Computed values

Calculations on a Zr vacancy in zircon (ZrSiO4) (charge -1, spin 1/2, about C1 symmetry, nucleus: Si with 4 O at 1.63 Å, 3.47 Å from the atom with the most spin) with HSE06 hybrid DFT (remark: this charge is never the stable one; the state is in doubt; the isotropic part lacks core polarization) yield a ²⁹Si Fermi contact term of 1.05 MHz and an axial component b of the ²⁹Si hyperfine tensor (A∥ = a + 2b) of -0.37 MHz. With HSE06 hybrid DFT, we obtain for a F-on-O substitution complexed with an Al-on-Si substitution in hafnium(IV) silicate (space group I41/amd) (charge -1, spin 1/2, about Cs symmetry, nucleus: Si with 4 O at 1.60 to 1.63 Å, 3.6 Å from the atom with the most spin) (remark: this charge is never the stable one; the isotropic part lacks core polarization) a ²⁹Si Fermi contact term of -0.57 MHz and an axial component b of the ²⁹Si hyperfine tensor (A∥ = a + 2b) of -1.09 MHz. Calculations on O on C's site next to Ti on Si's site in 4H-SiC (space group P63mc) (4H polytype, charge +1, spin 1/2, on the hexagonal site of C and the quasi-cubic site of Si, about Cs symmetry, nucleus: Si with 4 C at 1.86 to 1.91 Å, 3.24 Å from the atom with the most spin) with HSE06 hybrid DFT (remark: the isotropic part lacks core polarization) yield a ²⁹Si Fermi contact term of -40.4 MHz and an axial component b of the ²⁹Si hyperfine tensor (A∥ = a + 2b) of -1.72 MHz. With HSE06 hybrid DFT, we obtain for Bi on Si's site next to Zn on Si's site in diamond cubic Si (space group Fd-3m) (charge 0, spin 1/2, about Cs symmetry, nucleus: Si with 3 Si at 2.33 to 2.34 Å and 1 Zn at 2.44 Å, with the most spin) (remark: probably depends on the cell's size; the isotropic part lacks core polarization) a ²⁹Si Fermi contact term of -70.5 MHz and an axial component b of the ²⁹Si hyperfine tensor (A∥ = a + 2b) of -33.3 MHz. With r²SCAN on HSE06 geometries, we obtain for a P-on-Si substitution complexed with a Hf-on-Si substitution in α-quartz silicon(IV) oxide (space group P3221) (charge 0, spin 1/2, about C1 symmetry, nucleus: Si with 4 O at 1.60 to 1.63 Å, 3.14 Å from the atom with the most spin) (remark: this charge is never the stable one; the isotropic part lacks core polarization) a ²⁹Si Fermi contact term of -6.95 MHz and an axial component b of the ²⁹Si hyperfine tensor (A∥ = a + 2b) of -1.90 MHz. With r²SCAN on HSE06 geometries, we obtain for a vanadium-on-Si substitution in sinoite (disilicon dinitride oxide) (charge -2, spin 3/2, about C1 symmetry, nucleus: Si with 1 O at 1.64 Å and 3 N at 1.65 to 1.75 Å, 3.06 Å from the atom with the most spin) (remark: the isotropic part lacks core polarization) a ²⁹Si Fermi contact term of -8.81 MHz and an axial component b of the ²⁹Si hyperfine tensor (A∥ = a + 2b) of -0.50 MHz. With r²SCAN on HSE06 geometries, we obtain for interstitial Rh in β-trisilicon tetranitride (charge +2, spin 1/2, about Ci symmetry, nucleus: Si with 4 N at 1.72 to 1.80 Å, 3.45 Å from the atom with the most spin, mean of 2 alike) (remark: the isotropic part lacks core polarization) a ²⁹Si Fermi contact term of 1.50 MHz and an axial component b of the ²⁹Si hyperfine tensor (A∥ = a + 2b) of -0.33 MHz. With HSE06 hybrid DFT, we obtain for N on O's site next to Si on Zr's site in monoclinic ZrO2 (space group P21/c) (charge 0, spin 1/2, on the O site with 4 Zr at a mean 2.21 Å, about C1 symmetry, nucleus: Si with 3 O at 1.65 to 1.70 Å and 1 N at 1.77 Å, part of the defect, 1.77 Å from the atom with the most spin) (remark: this charge is never the stable one; the isotropic part lacks core polarization) a ²⁹Si Fermi contact term of 39.4 MHz and an axial component b of the ²⁹Si hyperfine tensor (A∥ = a + 2b) of 0.96 MHz. With PBEsol on HSE06 geometries, we obtain for interstitial Mn in zinc-blende SiGe (space group F-43m) (an ordered alloy, charge 0, spin 3/2, about C3v symmetry, nucleus: Si with 4 Ge at 2.38 to 2.43 Å and 1 Mn at 2.53 Å, 2.53 Å from the atom with the most spin) (remark: the ground state is unsure; the isotropic part lacks core polarization) a ²⁹Si Fermi contact term of 4.80 MHz and an axial component b of the ²⁹Si hyperfine tensor (A∥ = a + 2b) of 1.23 MHz. Calculations on a Si-on-B substitution complexed with an O-on-N substitution in zinc-blende boron nitride (charge +1, spin 1/2, about Cs symmetry, nucleus: Si with 1 O at 1.66 Å and 3 N at 1.69 to 1.75 Å, part of the defect, 2.54 Å from the atom with the most spin) with HSE06 hybrid DFT (remark: this charge is never the stable one; the isotropic part lacks core polarization) yield a ²⁹Si Fermi contact term of -120 MHz and an axial component b of the ²⁹Si hyperfine tensor (A∥ = a + 2b) of -19.2 MHz. With r²SCAN on HSE06 geometries, we obtain for a Si-on-Hf substitution complexed with a C-on-O substitution in hafnium dioxide (space group Pca21) (charge +1, spin 1/2, on the O site with 4 Hf at a mean 2.18 Å, about C1 symmetry, nucleus: Si with 3 O at 1.66 to 1.68 Å and 1 C at 1.85 Å, part of the defect, 1.85 Å from the atom with the most spin) (remark: the electron may be partly the host's own; the isotropic part lacks core polarization) a ²⁹Si Fermi contact term of 37.0 MHz and an axial component b of the ²⁹Si hyperfine tensor (A∥ = a + 2b) of -2.88 MHz.